TlTeS (10-1) (space group P2<sub>1</sub>)
functional: r2SCAN+rVV10
surface formation energy: 0.2 J/m^2

Nb<sub>2</sub>SiTe<sub>4</sub> (space group P-1)
functional: phonons at Γ and the response to a field (r2SCAN+rVV10)
static dielectric constant used in AMSET: 18.4
effective polar-optical-phonon (POP) energy: 32 meV

MgHgSi2P4 (space group I-4)
functional: derived from AMSET without the carriers' screening of phonons (r2SCAN's bands fitted to HSE06's, with spin-orbit coupling), and from the phonons' Boltzmann equation (r2SCAN)
peak p-type ZT at 900 K with the lattice thermal conductivity scaled from 300 K: 0.958

Ga<sub>4</sub>GeSb<sub>2</sub>Te (space group I-4), temperature: 600, bands: hse06, carriers: holes, doping: 19
functional: phonons at Γ and the response to a field (r2SCAN+rVV10)
static dielectric constant used in AMSET: 16.2
effective polar-optical-phonon (POP) energy: 25 meV

Lu<sub>2</sub>Ge<sub>2</sub>O<sub>7</sub> (space group C2/m)
functional: r2SCAN meta-GGA
enthalpy of formation: -2.8 eV atom⁻¹

chalcopyrite MgSnP<sub>2</sub>, temperature: 300, mass of: P, mass: 74.9
functional: Boltzmann equation in r2SCAN+rVV10, with P's mass set to 74.9
orientation-averaged phonon thermal conductivity at 300 K from the Boltzmann transport equation using r²SCAN and a modified mass for one element: 17.21 W/m·K
largest principal value of the r2SCAN BTE lattice thermal conductivity tensor at 300 K with the mass of one element artificially altered: 18.19 W/m·K
r2SCAN BTE phonon thermal conductivity κ<sub>ph</sub> in the direction of poorest heat conduction at 300 K, with one element assigned a different mass: 16.72 W/m·K
lattice thermal conductivity anisotropy κ<sub>max</sub>/κ<sub>min</sub> at 300 K with one element's mass changed (BTE, r2SCAN): 1.09
mean phonon thermal conductivity of the isotopically pure crystal at 300 K from the Boltzmann transport equation in r2SCAN, with the mass of one element altered: 17.60 W/m·K
mean fractional linewidth ⟨Γ/ω⟩ at T = 300 K from the phonon BTE (r2SCAN, one element assigned a different mass): 0.59 %

ordered W<sub>0.25</sub>Mo<sub>0.75</sub> (210) (space group Fm-3m)
functional: r2SCAN meta-GGA
vacuum work function: 4.2 eV

Al9Si2O16(BO3) (space group Cm)
functional: r2SCAN0
computed E<sub>g</sub>^dir: 8.19 eV
D<sub>calc</sub>: 3.17 g/cm³
decomposition energy ΔE<sub>d</sub> (compound minus competing phases): 16 meV atom⁻¹